First-principles data

Sc3Ti3W2Zn4 (I4/mmm, #139) / DFT-PBEsol / density of states within about 0.4 eV of the Fermi level: 1.007 states/eV per atom / spin polarisation near the Fermi level: -0.52 % / highest zone-centre vibration of the computed cell: 267.6 cm⁻¹ / largest spin moment on one atom: 0.476 μB
Ni3Sn (I4/mmm) / DFT (LDA) / density of states within about 0.4 eV of the Fermi level: 0.944 states/eV per atom